First-principles data

## CaBe2Ge2-type SrPt2As2
r2SCAN results
R(450 nm): 36 %
R(550 nm): 46 %
R(633 nm): 55 %
R(650 nm): 58 %